At the rev-vdW-DF2//r2SCAN+rVV10 level, the reaction ScBr2* + F* + SiBr4(g) → ScBr3* + SiFBr3(g) at a top Sc atom (originally bonded to 6 F) on sixfold-coordinated site on ScF3(100) (simulation cell with a 1.62 nm² cross-section parallel to the surface) (remark: not checked against measurements; a state may be metastable) shows a reaction energy of the ligand's uptake of 0.34 eV.
According to HSE06-D3(BJ)//r2SCAN+rVV10, the reaction Hf(tfac)2* + F* + Htfac(g) → Hf(tfac)3* + HF(g) (tfac = trifluoroacetylacetonate) at a top Hf atom (originally bonded to 6 F; already out on the surface, 6.3 Å from its lattice site) on fluorinated monoclinic HfO2(-111), with 18.3 F per nm² (in a rebuilt form of the surface, 1.31 nm² cell) (remark: not checked against measurements; a state may be metastable; crowded by its periodic images; the surface has many rebuilt forms, and lower ones may exist; the surface is metastable, as it has a lower form) has a reaction energy of the ligand's uptake of 0.60 eV.